* Li3Pm2TmSe6 (C2/m): r2SCAN volume 24 Å³/atom